We ran r2SCAN+rVV10 on the etch step (*Si)2(*SiF)CF + HF(g) → (*Si)(*SiF)CHF + *SiF (HF breaking the C-Si back bond; C in place of the reacting Si atom) on silicon (100) surface in the 2×1 reconstruction with one fluorine atom at each end of every dimer (computational cell spanning 1.18 nm² in the surface plane) (remark: not checked against measurements) and found that its adsorption energy E_ads before reaction (negative = exothermic) is -0.43 eV and its product energy relative to the separated reactants is -0.99 eV.

When the reaction Ge-H* + SiMe3(NMe2) → Ge-SiMe3* + HNMe2 (ligand exchange on a hydrogen-ended surface) on Ge(111) saturated with one H on every outermost Ge atom (cell cross-section 1.25 nm² parallel to the surface) is calculated with rev-vdW-DF2//r2SCAN+rVV10 (remark: not checked against measurements), the E_ads before reaction (negative = bound) is -0.40 eV, the energy of the separated products relative to the separated reactants is -0.07 eV, the reaction energy ΔE, separated reactants → adsorbed products (before desorption) is -0.38 eV and the desorption energy of the gas-phase product is 0.32 eV.

When the reaction N-H* + SiH3(NMe2) → N-SiH3* + HNMe2 (first ligand exchange) on (0001)-oriented beta-Si3N4 with surface concentrations of 6.0 NH2/nm2 and 6.0 NH/nm2 (calculated in a cell of 1.50 square nanometers) is calculated with rev-vdW-DF2//r2SCAN+rVV10 (remark: not checked against measurements), the adsorption energy E_ads of the reactant (negative = exothermic) is -0.35 eV, the reaction energy with reactants and products at infinite separation is -0.29 eV, the ΔE (separated reactants → adsorbed products, before desorption) is -0.52 eV and the E_des of the gas-phase product is 0.23 eV.

When the etch step (*O)2GeF2 + HCl(g) → (*O)GeClF2 + *OH (HCl breaking the Ge-O back bond; once the site has reacted with 1 HF; Ge in place of the reacting Si atom) on (101)-oriented α-cristobalite SiO2 with 4.9 single surface silanol groups per square nanometer (computational cell spanning 1.63 nm² in the surface plane) is calculated with HSE06-D3(BJ)//r2SCAN+rVV10 with a ωB97M-V cluster correction (remark: not checked against measurements), the adsorption energy E_ads before reaction (negative = exothermic) is -0.38 eV and the product energy relative to the separated reactants is -0.37 eV.

When the ligand transfer O* + BF3 → O-BF2* + F*, which hands F to a top Hf atom (originally bonded to 6 O) on m-HfO2(-111), clean surface (simulation cell with a 1.31 nm² cross-section parallel to the surface) is calculated with ωB97M-V//r2SCAN+rVV10 (remark: not checked against measurements), the E_ads before reaction (negative = bound) is -2.62 eV and the reaction energy relative to the separated reactants is -2.18 eV.

We ran r2SCAN+rVV10 on the reaction H(g) + H* → H2(g) (abstraction by a radical) at a surface Si atom on H-covered Si(001)-2×1, with one P atom just under the site (2.36 nm² cell) (remark: not checked against measurements) and found that its E_ads before reaction (negative = bound) is -0.03 eV, its energy of the separated products relative to the separated reactants is -2.19 eV, its reaction energy ΔE, separated reactants → adsorbed products (before desorption) is -2.23 eV and its desorption energy of the gas-phase product is 0.04 eV.

We ran rev-vdW-DF2//r2SCAN+rVV10 on the etch step CH3Cl(g) → CH3 (on 1 O) + Cl (on 1 Ti) (CH3Cl breaking its C-Cl bond) on bare (001) face of tetragonal-phase SrTiO3, terminated by a TiO2 plane (simulation cell with a 1.21 nm² cross-section parallel to the surface) (remark: not checked against measurements) and found that its E_ads before reaction (negative = bound) is -0.55 eV and its reaction energy relative to the separated reactants is -1.28 eV.

We ran rev-vdW-DF2//r2SCAN+rVV10 on the etch step (*Ge)(*GeF)(*Si)SiF + HF(g) → (*GeF)(*Si)SiF2 + *GeH (HF breaking the Si-Ge back bond) on F-covered Si0.5Ge0.5(100) surface (2×1, 1 F on each dimer atom) (initial d(Si–F) = 1.59 Å, d(Si–Si) = 2.35 Å, d(Si–Ge) = 2.39 and 2.47 Å at the reacting Si, 2.39 Å bond cleaved, 1.22 nm² supercell) (remark: not checked against measurements; one random arrangement of the alloy) and found that its adsorption energy E_ads before reaction (negative = exothermic) is -0.49 eV and its product energy relative to the separated reactants is -0.48 eV.

We ran rev-vdW-DF2//r2SCAN+rVV10 on the reaction SiHCl3(g) → SiHCl2* + Cl* (dissociative adsorption; SiHCl2 goes to the C atom and Cl to the Si atom) at the two atoms of one dimer (bare Si and bare C) on otherwise H-covered Si(001) with a (2×1) reconstruction (cell cross-section 2.36 nm² parallel to the surface) (remark: not checked against measurements) and found that its E_ads before reaction (negative = bound) is -0.39 eV and its reaction energy from separated reactants to product is -2.37 eV.

When the reaction SiMe3(NMe2) → SiMe3* + NMe2* (dissociative adsorption) on bare Cu(110) (1.08 nm² cell) is calculated with RPBE//r2SCAN+rVV10 (remark: not checked against measurements), the E_ads before reaction (negative = bound) is 0.56 eV and the reaction energy from separated reactants to product is 0.86 eV.

We ran ωB97M-V//r2SCAN+rVV10 on the ligand transfer F* + AlCl(CH3)2 → CH3* + AlFCl(CH3), which hands CH3 to a top Li atom (originally bonded to 5 F) on LiF(100) (1.18 nm² cell) (remark: not checked against measurements) and found that its E_ads before reaction (negative = bound) is -1.38 eV, its ΔE (separated reactants → separated products) is 1.62 eV, its reaction energy before product desorption, relative to the separated reactants is 0.04 eV and its desorption energy of the volatile product is 1.58 eV.

We ran RPBE//r2SCAN+rVV10 on the ligand transfer F* + AlCl3 → Cl* + AlFCl2, which hands Cl to a top Zr atom (originally bonded to 5 F and 3 O) on F-terminated m-ZrO2(-111) (18.0 F nm⁻²) (simulation cell with a 1.33 nm² cross-section parallel to the surface) (remark: not checked against measurements; the starting site has a lower form; the surface is metastable, as it has a lower form) and found that its E_ads before reaction (negative = bound) is 0.21 eV, its ΔE (separated reactants → separated products) is 0.33 eV, its reaction energy before product desorption, relative to the separated reactants is 1.13 eV and its desorption energy of the volatile product is -0.79 eV.

When the etch step *AlCl2 + Cl2(g) → *AlCl2-Cl + Cl (on 1 Al and 1 N) (Cl2 splitting its Cl-Cl bond; once the site has reacted with 2 Cl2) on clean AlN(10-10) (simulation cell with a 0.93 nm² cross-section parallel to the surface) is calculated with HSE06-D3(BJ)//r2SCAN+rVV10 (remark: not checked against measurements), the E_ads before reaction (negative = bound) is -1.07 eV.

When the reaction O-H* + AlMe3 → O-AlMe2* + CH4 (first ligand exchange) on anatase TiO2(001) surface hydroxylated with 4.7 singly coordinated (terminal) OH per nm² (cell cross-section 1.28 nm² parallel to the surface) is calculated with r2SCAN+rVV10 (remark: not checked against measurements), the E_ads before reaction (negative = bound) is -1.40 eV and the reaction energy at the most stable site found, from separated reactants to separated products is -3.01 eV.